First-principles data

Task: estimate the GGA-PBEsol result for GaSbSr (space group Pnma, orthorhombic).
Answer: lowest zone-centre optic mode frequency (negative when imaginary) 28.58 cm⁻¹

Q: What does r²SCAN+D3(BJ) give for an atomically thin sheet of Mo₃Se₁₀W₂ (space group Cm, monoclinic) (1 monolayer)?
A: The CBM effective mass is 0.46 mₑ.